Computed values

Q: What does r2SCAN on HSE06 geometries give for N on O's site in InGaZnO4 (P2/m) (Ga and Zn ordered in rows, charge 0, spin 1/2, on the O site with 2 Ga and 2 Zn at a mean 2.03 Å, about Cs symmetry, nucleus: O with 1 Zn at 2.00 Å and 3 In at 2.15 to 2.16 Å, 2.93 Å from the atom with the most spin)?
A: The quadrupole coupling eQVzz/h of ¹⁷O is 0.46 MHz and the net spin on the atom (in its Voronoi cell) is 0.025 electrons.

Task: estimate the r2SCAN+rVV10 result for Cr(CO)6 adsorbed on silanol-terminated α-cristobalite SiO2(101), 4.9 single (non-geminal) silanols per nm² (coverage 0.61 per nm², intact).
Answer: deformation energy of the surface 0.02 eV, deformation energy of the adsorbate 0.01 eV, interaction energy of the deformed adsorbate and surface -0.58 eV and nonlocal dispersion term of the adsorption energy -0.35 eV